Calculated properties

Q: What does r2SCAN+rVV10 on rescaled PBEsol geometries give for the Si impurity on the (100) surface of Cu in #225 (surface: vicinal (9 -1 1) (no reconstruction), step-edge direction: [011], terrace width: 11.4 Å, coverage: 1 Si per 7.6 Å of step) (remark: not checked against measurements)?
A: The energy gain on moving from the preferred terrace site to the preferred step site (positive if more stable at the step) is 0.15 eV, the step energy change Δβ per unit length (Si moved from terrace to step) is -20 meV/Å, the log₁₀(θ_step/θ_terrace) for the most favorable step and terrace sites in the dilute Boltzmann limit at 25 °C is 2.6, the log₁₀(θ_step/θ_terrace) for the most favorable step and terrace sites in the dilute Boltzmann limit at 200 °C is 1.6 and the log₁₀(θ_step/θ_terrace) for the most favorable step and terrace sites in the dilute Boltzmann limit at 400 °C is 1.1.

Task: estimate the RPBE on rescaled PBEsol geometries result for adsorbed H* on the (0001) facet of Ru in #194 ((01-19) vicinal surface, no reconstruction, A/B step alternation, avg. terrace width 10.5 Å, B step (close-packed edge, triangular microfacet), 1 H per 8.1 Å of step length) (remark: not checked against measurements; the binding is too near zero to tell its sign).
Answer: energy gain on moving from the preferred terrace site to the preferred step site (positive if more stable at the step) 0.04 eV, step energy change Δβ per unit length (H moved from terrace to step) -5 meV/Å, log₁₀(θ_step/θ_terrace) for the most favorable step and terrace sites in the dilute Boltzmann limit at 25 °C 0.6, log₁₀(θ_step/θ_terrace) for the most favorable step and terrace sites in the dilute Boltzmann limit at 200 °C 0.4 and log₁₀(θ_step/θ_terrace) for the most favorable step and terrace sites in the dilute Boltzmann limit at 400 °C 0.3